Computed values

DFT-PBEsol run on K3In2Br5 (I4/mmm) finished: volume per atom = 34.7 Å³/atom
DFT-r2SCAN run on RuMo4Ni (P3m1), at 7.5 gigapascals finished: volume per atom = 14.3 Å³/atom
DFT-r2SCAN run on TbPtC2 (Amm2), +1% uniaxial strain along [100] (remark: doubtful: the cells may be in different spin or electronic states, so their differences needn't come from the stated change) finished: net magnetic moment μ = 1.46 μB/atom
DFT-PBEsol run on Ir2Pb (Pnma) (remark: without LO-TO splitting) finished: ω_max(Γ) = 177 1/cm
GW (G0W0 from r2SCAN) run on Ga4TaNb3O16 (C2) finished: calculated band-gap energy = 4.94 eV
SCAN+rVV10 run on Cs2Sr2AsSb (P4mm) finished: directional harmonic mean hole mass ⟨1/m_h*⟩⁻¹ = 1.112 m_0
MACE-MPA-0 (machine-learned potential) run on Ca3RhO6 (Fm-3m) (remark: without LO-TO splitting) finished: ω_max(Γ) = 770 1/cm
DFT-HSE06 run on CaRuO4 (I41/amd), under biaxial strain of -3% in the (001) plane, other dimensions fixed finished: net magnetic moment μ = 0.00 μB/atom